formula & case & theory & average Bader charge of Hf [e] \\
\hline
wurtzite AlN with 8.33% Zn and 8.33% Hf on the cation sublattice & (0001) epitaxial film, +2% biaxial strain, alloy modeled by one Al40Zn4Hf4N48 SQS & r²SCAN+rVV10 & 2.35 \\